Calculated properties

## wurtzite ZnO(10$\bar{1}$0) hydroxylated to 3.0 terminal and 3.0 bridging OH plus 3.0 adsorbed H$_2$O per nm², N atom (in C4H13N2Si; bonded to 2 C and Si) of the adsorbed product of the step O-H* + SiH(NMe2)3 → O-SiH(NMe2)2* + HNMe2, coverage = 0.75/nm2
PBEsol ΔSCF on r2SCAN+rVV10 geometries results
remark: not checked against measurements; the product may have lower forms
N 1s core-electron binding energy shift (ΔCEBE) from N attached to 2 C and one Si in gaseous (Me2N)3SiH: -0.60 eV

## β-Si$_3$N$_4$ (0001) surface without adsorbates, N atom (bonded to N, and to N and Si of the surface) of intact adsorbed N2O, coverage = 0.67/nm2
r2SCAN ΔSCF on r2SCAN+rVV10 geometries results
remark: not checked against measurements; the surface is metastable, as it has a lower form; less sure, as electrons probably drifted into a level that the hole pulls down
N 1s binding energy minus that of N bonded to N in gaseous N$_2$O: -1.23 eV
screening contribution to the N 1s binding energy shift vs. N bonded to N in gaseous N$_2$O: -3.31 eV

## bare Si(100), with buckled dimers (p(2×2)), N atom (in C4H10N; bonded to 2 C, and to Si of the surface) of reacted SiH2(NEt2)2 (split into C4H12NSi (on Si) and C4H10N (on Si)), coverage 0.42 per nm²
r2SCAN ΔSCF on r2SCAN+rVV10 geometries results
remark: not checked against measurements; other products may be lower
N 1s chemical shift of binding energy relative to N bonded to 2 C and Si in free-molecule SiH2(NEt2)2: -0.68 eV
initial-state part of the N 1s shift (relative to N bonded to 2 C and Si in gaseous SiH2(NEt2)2): 1.21 eV
final-state (screening) part of the N 1s shift (relative to N bonded to 2 C and Si in gaseous SiH2(NEt2)2): -1.89 eV

## amorphous InGaZnO$_4$ surface with OH at an areal density of 6.9 nm⁻², N atom (bonded to 2 C and Si, and to Ga of the surface) of intact adsorbed SiH2(NEt2)2, coverage = 0.43/nm2
r2SCAN ΔSCF on r2SCAN+rVV10 geometries results
remark: not checked against measurements; one small patch, and a learned potential made the glass; the surface is metastable, as it has a lower form; at best metastable, as a reacted form is lower; a bond of the surface opens
N 1s chemical shift of binding energy relative to N bonded to 2 C and Si in free-molecule SiH2(NEt2)2: 0.00 eV
initial-state part of the N 1s shift (relative to N bonded to 2 C and Si in gaseous SiH2(NEt2)2): 1.37 eV
final-state (screening) part of the N 1s shift (relative to N bonded to 2 C and Si in gaseous SiH2(NEt2)2): -1.37 eV

## Si3N4 on Si(111), N atom (bonded to 3 Si at 1.76 to 1.77 Å; 3.4 Å from the defect's centre; 0.7 Å into the amorphous Si3N4 from the interface) at an N vacancy (charge 0; spin moment 1 μB; 1.2 Å into the amorphous Si3N4 from the interface) in a stack
r2SCAN ΔSCF on HSE06 geometries results
remark: atoms' shifts narrowly missed their lab check; one small model of the interface; the mean of any spin-split line
N 1s CLS vs. mean BE inside defect-free a-Si$_3$N$_4$: -0.41 eV

## clean, distorted cubic TaN(100) surface, N atom (bonded to C and W) of intact adsorbed W(NtBu)2(NMe2)2, coverage = 0.65/nm2
RPBE ΔSCF on r2SCAN+rVV10 geometries results
remark: not checked against measurements; the thin slab distorts; the surface is metastable, as it has a lower form; the slab is probably too thin, so it may be 0.4 eV off; at best metastable, as a reacted form is lower; a bond of the surface opens
core-level N 1s binding-energy shift (relative to N bonded to C and W in gaseous W(NtBu)2(NMe2)2, after adding the adsorbate-free surface's work function): -1.93 eV

## wurtzite GaN, interstitial W (W$_{i}$), charge 0, atom: N with 4 Ga at 1.95 to 1.96 Å, 4.2 Å from the defect
PBEsol ΔSCF on r2SCAN geometries results
remark: such values missed their lab check; metastable, as the same atoms form a lower defect
ΔE$_B$(N 1s) relative to the perfect crystal: 0.14 eV

## α-cristobalite SiO$_2$ (101) with silanol number α$_{OH}$ = 4.9 nm⁻² (single silanols), N atom (in C6H17HfN2S; bonded to 2 C and Hf; one of 2 alike) of the adsorbed product of the step O-Hf(NEtMe)3* + H2S → O-Hf(NEtMe)2(SH)* + HNEtMe (earlier: Hf(NEtMe)4 binds at O-H and loses NEtMe as HNEtMe), coverage = 0.61/nm2
HSE06 ΔSCF on r2SCAN+rVV10 geometries results
remark: not checked against measurements; the product may have lower forms
change in N 1s binding energy from its value for N bonded to 2 C and one Hf in tetrakis(ethylmethylamido)hafnium(IV) vapour: -0.01 eV

## fluorinated m-HfO$_2$(001) with 7.6 bridging F/nm², N atom (bonded to 2 C and Hf; one of 2 alike) of intact adsorbed Hf(NMe2)4, coverage = 0.95/nm2
HSE06 ΔSCF on r2SCAN+rVV10 geometries results
remark: not checked against measurements; one of several forms of this termination; the surface is metastable, as it has a lower form
N 1s core-level shift with respect to N bound to 2 C and Hf in gas-phase Hf(NMe2)4: 0.33 eV

## GaN/Si$_3$N$_4$ heterostructure formed on the polar surfaces of GaN, N atom (bonded to 2 Si at 1.72 Å and 1 Ga at 1.90 Å; 2.8 Å from the defect's centre; 1.2 Å into the amorphous Si3N4 from the interface at the Ga face (0001) of GaN) at an N dangling bond (backed by two Si and one Ga) (charge 0; spin moment 1 μB; 1.3 Å into the amorphous Si3N4 from the interface at the Ga face (0001) of GaN) in a stack
r2SCAN ΔSCF on HSE06 geometries results
remark: atoms' shifts narrowly missed their lab check; one small model of the interface; the mean of any spin-split line; the carrier is trapped on other atoms nearby
ΔE$_B$(N 1s) relative to the same atom in the defect-free system: -0.04 eV

## bare Ge(100), with buckled dimers (p(2×2)), N atom (bonded to 2 C and Zr, and to Ge of the surface; one of 2 alike) of intact adsorbed Zr(NMe2)4, coverage 0.78 per nm²
PBEsol ΔSCF on r2SCAN+rVV10 geometries results
remark: not checked against measurements
ΔE$_b$(N 1s) vs. gas-phase Zr[N(CH3)2]4 (N bonded to 2 C and Zr): 0.75 eV

## hydroxyl-terminated hexagonal La$_2$O$_3$(0001) with a surface OH density of 10.0 nm⁻², N atom (in C8H20N2OTa; bonded to 2 C and Ta) of the adsorbed product of the step O-Ta(NtBu)(NEt2)2* + H2O → O-Ta(NtBu)(NEt2)(OH)* + HNEt2 (earlier: Ta(NtBu)(NEt2)3 binds at O-H and loses NEt2 as HNEt2), coverage = 0.83/nm2
PBEsol ΔSCF on r2SCAN+rVV10 geometries results
remark: not checked against measurements; one of several forms of this termination; the surface is metastable, as it has a lower form; the product may have lower forms; a little less sure, as it converged slowly
N 1s binding energy shift with respect to N bonded to 2 C and Ta in gas-phase TBTDET: -1.46 eV

## wurtzite AlN (space group P63mc), Hf on Al's site next to Si on Al's site, charge 0, atom: N with 1 Si at 1.83 Å, 2 Al at 1.85 to 1.87 Å and 1 Hf at 2.10 Å, 1.8 Å from the defect
PBEsol ΔSCF on r2SCAN geometries results
remark: such values missed their lab check
ΔE$_B$(N 1s) relative to the perfect crystal: -0.19 eV

## monoclinic HfO2(010) between TiN(001) electrodes, N atom (bonded to 4 Ti at 2.05 to 2.10 Å and 1 La at 2.52 Å; bonded to the added La; in the electrode's outer plane) at La on Ti's site (1.0 Å outside the electrode's outer plane) in a stack
LAK ΔSCF on r2SCAN geometries results
remark: atoms' shifts narrowly missed their lab check; one small model of the interface; the stack has a lower, rebuilt form; includes a wider rearrangement of the stack
ΔE$_B$(N 1s) relative to the same atom in the defect-free system: -0.45 eV

## bare W(110) slab, N atom (bonded to 2 C and Sn; one of 2 alike) of intact adsorbed Sn(NMe2)4, coverage = 0.88/nm2
PBEsol ΔSCF on r2SCAN+rVV10 geometries results
remark: not checked against measurements; at best metastable, as a reacted form is lower
vacuum-referenced N 1s binding-energy shift (using the adsorbate-free surface work function) relative to N bonded to 2 C and Sn in gaseous Sn(NMe2)4: -0.90 eV

## Ir(111), with a quarter layer of O in fcc hollows (2×2), N atom (bonded to 2 C and Hf; N-C 1.36 to 1.46 Å, N-Hf 2.18 Å; one of 2 alike) of intact adsorbed HfCp(NMe2)3, coverage 0.98 per nm²
r2SCAN ΔSCF on r2SCAN+rVV10 geometries results
remark: not checked against measurements
core-level N 1s binding-energy shift (relative to N bonded to 2 C and Hf in gaseous HfCp(NMe2)3, a mean over 3 such atoms, after adding the adsorbate-free surface's work function): 0.23 eV
initial-state part of the N 1s shift (relative to N bonded to 2 C and Hf in gaseous HfCp(NMe2)3, a mean over 3 such atoms, after adding the adsorbate-free surface's work function): 2.64 eV
final-state (screening) part of the N 1s shift (relative to N bonded to 2 C and Hf in gaseous HfCp(NMe2)3, a mean over 3 such atoms, after adding the adsorbate-free surface's work function): -2.41 eV

## bare Rh(111) slab, N atom (in C8H24N4Ta; bonded to 2 C and Ta; N-C 1.44 Å, N-Ta 2.06 Å) of reacted Ta(NMe2)5 (split into C8H24N4Ta (on Rh) and C2H6N (on Rh)), coverage = 1.01/nm2
RPBE ΔSCF on r2SCAN+rVV10 geometries results
remark: not checked against measurements; other products may be lower; the hole is probably overscreened in this small cell; a charge-transfer final state, so the main line may lie higher
core-level N 1s binding-energy shift (relative to N bonded to 2 C and Ta in gaseous Ta(NMe2)5, a mean over 5 such atoms, after adding the adsorbate-free surface's work function): 0.07 eV

## ZB InP, O–N complex (OP–NP), charge +1, atom: N with 4 In at 2.19 to 2.28 Å, part of the defect
HSE06 ΔSCF on r2SCAN geometries results
remark: such values missed their lab check; one k-point can split like atoms by about 0.3 eV
N 1s binding energy minus that of nitrogen substituting for phosphorus in charge state 0: 0.37 eV

## clean ($\bar{1}$11)-oriented monoclinic ZrO$_2$ surface, N atom (in C2H6N; bonded to 2 C, and to Zr of the surface; N-C 1.44 to 1.45 Å, N-surface Zr 2.09 Å) of the adsorbed product of the step Hf(NMe2)3* → Hf(NMe2)2* + NMe2* (earlier: Hf(NMe2)4 dissociates at its bond to NMe2), coverage = 0.75/nm2
r2SCAN ΔSCF on r2SCAN+rVV10 geometries results
remark: not checked against measurements; the product may have lower forms
N 1s core-level shift with respect to N bound to 2 C and Hf in gas-phase Hf(NMe2)4: -0.89 eV
nitrogen 1s chemical shift (initial-state part, relative to nitrogen bonded to 2 C and Hf in TDMAH vapour): 0.34 eV
final-state contribution to the N 1s binding energy shift relative to N bonded to 2 C and Hf in gas-phase Hf(NMe2)4: -1.23 eV

## bare Pd(111) slab, N atom (in H3N2; bonded to H and N, and to Pd of the surface) of the adsorbed product of the step N2H4 → NHNH2* + H* (N2H4 dissociates at a bond to H), coverage = 0.95/nm2
RPBE ΔSCF on r2SCAN+rVV10 geometries results
remark: not checked against measurements; the product may have lower forms
N 1s CLS (reference: N bonded to 2 H and N in N$_2$H$_4$ gas, adsorbate-free surface WF added): -2.78 eV

## Al$_{0.25}$Ga$_{0.75}$N/Si$_3$N$_4$ heterostructure formed on the polar surfaces of Al$_{0.25}$Ga$_{0.75}$N, N atom (bonded to 1 H at 1.03 Å, 2 Si at 1.84 to 2.10 Å and 1 Ga at 2.03 Å; 3.4 Å from the defect's centre; 1.3 Å into the amorphous Si3N4 from the interface at the metal face (0001) of Al0.25Ga0.75N) at a Ga dangling bond (backed by three N) (charge -1; 0.5 Å into the Al0.25Ga0.75N from the interface at the metal face (0001) of Al0.25Ga0.75N) in a stack
r2SCAN ΔSCF on HSE06 geometries results
remark: atoms' shifts narrowly missed their lab check; one small model of the interface; the defect has rebonded away from its first site; includes this model's interface dipole
N 1s BE shift (reference: mean line position inside defect-free Al$_{0.25}$Ga$_{0.75}$N): 0.59 eV

## TiN(100) (clean surface), N atom (in C9H24N3Zr; bonded to 2 C and Zr) of the adsorbed product of the step Zr(NEtMe)4 → Zr(NEtMe)3* + NEtMe*, coverage = 0.86/nm2
RPBE ΔSCF on r2SCAN+rVV10 geometries results
remark: not checked against measurements; the product may have lower forms; the hole is probably overscreened in this small cell
core-level N 1s binding-energy shift (relative to N bonded to 2 C and Zr in gaseous Zr(NEtMe)4, after adding the adsorbate-free surface's work function): -1.18 eV

## hydroxylated α-Al$_2$O$_3$(0001) (15.3 bridging OH/nm²), N atom (in a molecule with no bond to the surface; bonded to N and C) of intact adsorbed benzotriazole, coverage = 0.73/nm2
r2SCAN ΔSCF on r2SCAN+rVV10 geometries results
remark: not checked against measurements
core-level N 1s binding-energy shift (relative to N bonded to N and C in gaseous benzotriazole): -1.18 eV
initial-state part of the N 1s shift (relative to N bonded to N and C in gaseous benzotriazole): -0.26 eV
final-state (screening) part of the N 1s shift (relative to N bonded to N and C in gaseous benzotriazole): -0.92 eV